{"compound": "triclinic Al6Mg5O14", "space_group": "P-1", "system": "temperature: 300", "method": "Boltzmann equation in r²SCAN", "average phonon broadening relative to mode frequency at 300 K from the BTE with the r2SCAN functional [%]": 0.94, "fraction of the phonon thermal conductivity carried by interband tunneling at 300 K (r2SCAN BTE) [%]": 7.39}